DFT results

When Ta2TiWN2 in P2_1/m is calculated with SevenNet-0 (machine-learned potential), the polycrystalline shear modulus in the Voigt-Reuss-Hill approximation is 78.20 GPa, the isotropic Young's modulus in the Voigt–Reuss–Hill (VRH) scheme is 212.8 GPa, the Poisson's ratio ν_H in the Hill approximation is 0.360, the polycrystalline longitudinal elastic wave velocity v_l is 5.139 km s⁻¹, the transverse wave speed c_T in a polycrystalline solid is 2.401 km s⁻¹ and the elastic Debye temperature θ_D is 345.1 K. We ran PET-OMat-S (machine-learned potential) on Cr3Ru4Zn in R-3m and found that its polycrystalline shear modulus in the Voigt-Reuss-Hill approximation is 81.29 GPa, its isotropic Young's modulus in the Voigt–Reuss–Hill (VRH) scheme is 217.2 GPa, its elastic stiffness constant C11 is 369.1 GPa, its elastic stiffness constant C12 is 161.7 GPa, its elastic stiffness constant C13 is 141.3 GPa and its elastic stiffness constant C33 is 363.3 GPa. When YIn2AlP4 in I4/mmm is calculated with PET-MAD-S 1.6 (machine-learned potential), the polycrystalline shear modulus in the Voigt-Reuss-Hill approximation is 41.95 GPa, the isotropic Young's modulus in the Voigt–Reuss–Hill (VRH) scheme is 108.5 GPa, the elastic stiffness constant C11 is 165.7 GPa, the elastic stiffness constant C12 is 46.37 GPa, the elastic stiffness constant C13 is 45.57 GPa and the elastic stiffness constant C33 is 179.1 GPa. When ordered HgSnP1.5Sb0.5 in C2 is calculated with MACE-MPA-0 (machine-learned potential), the polycrystalline shear modulus in the Voigt-Reuss-Hill approximation is 14.84 GPa, the isotropic Young's modulus in the Voigt–Reuss–Hill (VRH) scheme is 40.42 GPa, the Poisson's ratio ν_H in the Hill approximation is 0.362, the polycrystalline longitudinal elastic wave velocity v_l is 3.279 km s⁻¹, the transverse wave speed c_T in a polycrystalline solid is 1.526 km s⁻¹ and the elastic Debye temperature θ_D is 168.9 K. We ran EAM (force field) on Ag7Cu in C2/m and found that its polycrystalline shear modulus in the Voigt-Reuss-Hill approximation is 30.85 GPa, its isotropic Young's modulus in the Voigt–Reuss–Hill (VRH) scheme is 84.62 GPa, its relative energy E_rel (reference: P4/mmm structure) is 5.85 meV atom⁻¹, its Poisson's ratio ν_H in the Hill approximation is 0.371, its polycrystalline longitudinal elastic wave velocity v_l is 3.822 km s⁻¹ and its transverse wave speed c_T in a polycrystalline solid is 1.730 km s⁻¹. When Rb2CaHgF6 in Fm-3m is calculated with PBEsol, the polycrystalline shear modulus in the Voigt-Reuss-Hill approximation is 17.57 GPa, the isotropic Young's modulus in the Voigt–Reuss–Hill (VRH) scheme is 47.62 GPa, the elastic stiffness constant C11 is 92.37 GPa, the elastic stiffness constant C12 is 36.02 GPa and the elastic stiffness constant C44 is 12.68 GPa. When TiGeO4 in I-4 is calculated with r2SCAN, the polycrystalline shear modulus in the Voigt-Reuss-Hill approximation is 11.31 GPa, the isotropic Young's modulus in the Voigt–Reuss–Hill (VRH) scheme is 24.70 GPa, the elastic stiffness constant C11 is 34.91 GPa, the elastic stiffness constant C12 is -16.66 GPa and the elastic stiffness constant C13 is 5.72 GPa. We ran r2SCAN on MgAgP in P4/nmm and found that its polycrystalline shear modulus in the Voigt-Reuss-Hill approximation is 37.19 GPa, its isotropic Young's modulus in the Voigt–Reuss–Hill (VRH) scheme is 97.43 GPa, its elastic stiffness constant C11 is 143.3 GPa, its elastic stiffness constant C12 is 41.42 GPa, its elastic stiffness constant C13 is 66.47 GPa and its elastic stiffness constant C33 is 134.5 GPa. We ran GFN1-xTB (tight binding) on ordered Si0.5Sn0.5 in P6_3mc and found that its polycrystalline shear modulus in the Voigt-Reuss-Hill approximation is 20.23 GPa, its isotropic Young's modulus in the Voigt–Reuss–Hill (VRH) scheme is 54.87 GPa, its elastic stiffness constant C11 is 88.49 GPa, its elastic stiffness constant C12 is 55.01 GPa, its elastic stiffness constant C13 is 43.11 GPa and its elastic stiffness constant C33 is 114.8 GPa. We ran PET-OMat-S (machine-learned potential) on PbZnSeTe in P2/m and found that its polycrystalline shear modulus in the Voigt-Reuss-Hill approximation is 12.51 GPa, its isotropic Young's modulus in the Voigt–Reuss–Hill (VRH) scheme is 34.32 GPa, its Poisson's ratio ν_H in the Hill approximation is 0.372, its polycrystalline longitudinal elastic wave velocity v_l is 2.884 km s⁻¹, its transverse wave speed c_T in a polycrystalline solid is 1.303 km s⁻¹ and its elastic Debye temperature θ_D is 145.8 K. We ran MACE-MPA-0 (machine-learned potential) on Mg2LuSbO6 in C2/m and found that its polycrystalline shear modulus in the Voigt-Reuss-Hill approximation is 68.62 GPa, its isotropic Young's modulus in the Voigt–Reuss–Hill (VRH) scheme is 179.9 GPa, its Poisson's ratio ν_H in the Hill approximation is 0.311, its polycrystalline longitudinal elastic wave velocity v_l is 6.395 km s⁻¹, its transverse wave speed c_T in a polycrystalline solid is 3.352 km s⁻¹ and its elastic Debye temperature θ_D is 487.5 K. When MgLaAgSi2 in I-4m2 is calculated with PET-MAD-S 1.6 (machine-learned potential), the polycrystalline shear modulus in the Voigt-Reuss-Hill approximation is 45.52 GPa, the isotropic Young's modulus in the Voigt–Reuss–Hill (VRH) scheme is 113.2 GPa, the elastic stiffness constant C11 is 136.3 GPa, the elastic stiffness constant C12 is 41.94 GPa, the elastic stiffness constant C13 is 45.99 GPa and the elastic stiffness constant C33 is 122.8 GPa. When Cd2PbSiAs4 in I-42m is calculated with PET-MAD-S 1.6 (machine-learned potential), the polycrystalline shear modulus in the Voigt-Reuss-Hill approximation is 24.74 GPa, the isotropic Young's modulus in the Voigt–Reuss–Hill (VRH) scheme is 64.75 GPa, the elastic stiffness constant C11 is 76.44 GPa, the elastic stiffness constant C12 is 45.37 GPa, the elastic stiffness constant C13 is 45.82 GPa and the elastic stiffness constant C33 is 80.06 GPa. When Gd2C in R-3m is calculated with CHGNet 0.3.0 (machine-learned potential), the polycrystalline shear modulus in the Voigt-Reuss-Hill approximation is 9.38 GPa, the isotropic Young's modulus in the Voigt–Reuss–Hill (VRH) scheme is 25.66 GPa, the elastic stiffness constant C11 is 77.48 GPa, the elastic stiffness constant C12 is 34.23 GPa, the elastic stiffness constant C13 is 16.29 GPa and the elastic stiffness constant C33 is 34.86 GPa. We ran PET-OMat-S (machine-learned potential) on Pt3Te2 in R32 and found that its polycrystalline shear modulus in the Voigt-Reuss-Hill approximation is 31.69 GPa, its isotropic Young's modulus in the Voigt–Reuss–Hill (VRH) scheme is 86.65 GPa, its elastic stiffness constant C11 is 156.6 GPa, its elastic stiffness constant C12 is 94.28 GPa, its elastic stiffness constant C13 is 77.24 GPa and its elastic stiffness constant C33 is 167.1 GPa. When Cu2PbS2Te in Imm2 is calculated with MACE-MPA-0 (machine-learned potential) (remark: doubtful: it relaxed to a cell whose proportions differ from the given one's by over 8%), the polycrystalline shear modulus in the Voigt-Reuss-Hill approximation is 8.01 GPa, the isotropic Young's modulus in the Voigt–Reuss–Hill (VRH) scheme is 22.78 GPa, the Poisson's ratio ν_H in the Hill approximation is 0.422, the polycrystalline longitudinal elastic wave velocity v_l is 3.141 km s⁻¹, the transverse wave speed c_T in a polycrystalline solid is 1.153 km s⁻¹ and the elastic Debye temperature θ_D is 134.8 K.